Simulation summary

rev-vdW-DF2 predicts that MgAg11Bi4Se16 (I-4m2) has a density of states within about 0.4 eV of the Fermi level of 0.565 states/eV per atom.